Within r2SCAN+D3(BJ)-ATM, WCu3 [Pmm2] (on the lattice of WAl3) is found to have a density of states within about 0.2 eV of the Fermi energy of 0.695 states/eV per atom and an average Fermi velocity of 3.043 10⁵ m/s.
Within MACE-MPA-0+D3(BJ) (machine-learned potential), In₂Ga₅N₇ [R3m, No. 160] is found to have an elastic stiffness c44 of 49.76 GPa, a Poisson's ratio (Voigt–Reuss–Hill average) of 0.292, a Vickers hardness (empirical model) of 10.70 GPa, a polycrystalline P-wave velocity of 6.146 km s⁻¹, a polycrystalline shear wave velocity of 3.333 km s⁻¹ and a Debye temperature from elastic constants of 476.1 K.
Within r²SCAN, Pt3Ag2Cu [P-3m1] (-1% uniaxial strain along [11-20]) (remark: without LO-TO splitting) is found to have a maximum zone-center phonon frequency (no LO-TO splitting) of 236 1/cm.
Within PBEsol0, AcCuTeO₆ [P312, No. 149] (applied [112̄0]–[0001] shear of +1.2%) is found to have a magnetization M of 0.22 μB per atom.
Within r2SCAN-L, AlZr₂Au₃ [P4/mmm, No. 123] is found to have a V/N of 18.5 Å^3/atom.
Within GGA-PBEsol, LaZnAl [Imm2, No. 44] (under biaxial strain of +1% in the (001) plane) is found to have a theoretical band gap of 0.00 eV.
Na₄AuBr₃ [Cmmm, No. 65] was studied in GGA-PBEsol, where its total (electronic + ionic) dielectric constant equals 7.2.
SrMgS4 [I222] was studied in MACE-MPA-0 (machine-learned potential), where its VRH shear modulus G equals 17.65 GPa, its VRH Young's modulus equals 47.13 GPa, its Poisson's ratio (Voigt–Reuss–Hill average) equals 0.335, its polycrystalline P-wave velocity equals 4.931 km s⁻¹, its polycrystalline shear wave velocity equals 2.456 km s⁻¹ and its Debye temperature from elastic constants equals 289.7 K.
SrHfPtAs₂ [I4̄m2, No. 119] was studied in vdW-DF2, where its V/N equals 24.9 Å^3/atom.
Pb4F4I3Br [I4mm] was studied in rVV10 (remark: without LO-TO splitting), where its maximum zone-center phonon frequency (no LO-TO splitting) equals 258 1/cm.
Al₂TaC₃ [P3̄m1, No. 164] (under biaxial strain of +2% in the (101̄0) plane) was studied in r²SCAN, where its V/N equals 10.6 Å^3/atom.
Within TASK, AlSiCN [P3m1, No. 156] (uniaxial strain ε = -2.4% along [112̄0]) is found to have a theoretical E_g (direct) of 5.599 eV.
Within MACE-MPA-0 (machine-learned potential), Sc3Os3Ge2Si [P-62m] is found to have a V/N of 16.0 Å^3/atom.
YBrCl₂ [P1, No. 1] was studied in HSE06+BSE, where its lowest direct exciton binding energy equals 1.635 eV, its first bright exciton energy E_X equals 4.156 eV and its refractive index at 589 nm including excitonic effects equals 1.884.
Within HSE, RhAsSe [Pca2₁, No. 29] is found to have a theoretical E_g (direct) of 2.008 eV.
Sc₂ZrIn [P4/mmm, No. 123] (under biaxial strain of +2% in the (001) plane, other dimensions fixed) was studied in r2SCAN+D3(BJ)-ATM, where its theoretical band gap equals 0.00 eV.